Calculated properties

InAlSTe2, point defect I_Te (6-fold site) in a sheet, 25% I substitution by DFT-PBEsol (remark: doubtful) => E_vac − EF 5.14 eV
(010) CrB-type HfNi surface, t_film = 4.9 Å by DFT-PBEsol => E_vac − EF 3.81 eV